DFT results

PBEsol run on zinc-blende AlAs(110), 16.1 Å thick film finished: surface energy σ = 0.81 J/m^2